Calculated properties

SiGe in #38, (010) slab, 13.9 Å film, hydrogen-capped; PBE; surface formation energy with respect to the bulk and H2 molecules 0.211 J m-2